crystal	space group	method	remark	energy of mixing from Mg3Y4Co2 and Mg3Lu4Co2 in the P2/m structure [meV/atom]
Mg3YLu3Co2	Pm	optB88-vdW	doubtful: it includes the strain energy of another functional's geometry	5.317